Calculated properties

Formula & Symmetry & System & Theory & Calculated band gap [eV] & observed \\
\hline
berndtite (tin(IV) sulfide) & P-3m1, #164 & +1.6% biaxial strain in the (0001) plane, other dimensions held & GW (G₀W₀@LDA) & 1.92 & unstrained SnS2 (2H, P-3m1): band gap 2.2 eV (indirect) \\
InGaO3 & R-3 & - & DFT-PBEsol & 1.66 & InGaO3 (β-Ga2O3 type, C2/m): band gap 3.3 eV (approximate) \\
PbSi5N8 & Pm & on the lattice of GeSi5N8 & GFN1-xTB (tight binding) & 2.48 & - \\
MoSi2C3 & P3m1, #156 & - & DFT-PBE & 0.00 & - \\